Simulation summary

We ran HSE06@PBE on ZrSiC2 (No. 160) (+2.4% biaxial strain in the (0001) plane) and found that its calculated band-gap energy is 1.9 eV.